Calculated properties

| compound | space group | case | method | remark | E_vac − E_VBM [eV] |
|---|---|---|---|---|---|
| CaBaSi | Pnma, No. 62 | (100)-oriented surface, 12.7 Å film | DFT-PBEsol | - | 2.79 |
| RhCoLa2O6 | R-3, No. 148 | (11-20)-oriented surface, 11.2 Å film | HISS | doubtful: this k-mesh is coarse for a metal | 6.60 |
| CuKH2 | C2/m, No. 12 | (110)-oriented surface, 8.3 Å film | HISS | - | 4.24 |
| Sn2HfSiO8 | Immm, No. 71 | (010)-oriented surface, 9.8 Å film | HSE03 | - | 7.39 |